We ran rev-vdW-DF2 on r2SCAN+rVV10 geometries on one Xe atom in normal-density SiO2 continuous random network generated by bond switching (remark: not checked against measurements; the glass is a bond-switching model) and found that its energy of solution at the energetically preferred site (w.r.t. the free gas, negative means bound, median of 5 model cells) is -0.21 eV.

When one Cl2 molecule in amorphous GeS2 is calculated with r2SCAN on r2SCAN+rVV10 geometries (remark: not checked against measurements; a learned potential made the glass; for the intact gas, which may also react with the glass), the energy of solution at the energetically preferred site (w.r.t. the free gas, negative means bound, median of 5 model cells) is -0.14 eV.

When one Ne atom in non-crystalline Y2Si2O7 is calculated with r2SCAN+rVV10 (remark: not checked against measurements; a learned potential made the glass), the energy of solution at the energetically preferred site (w.r.t. the free gas, negative means bound, median of 5 model cells) is -0.01 eV and the median of the minimum-energy-site solution energies of 5 cells (ZPVE included, free gas as reference, negative means bound) is 0.01 eV.